Computed values

CdAs2S4 [R-3m] by rSCAN => hole mass (harmonic mean over directions) 0.946 m_e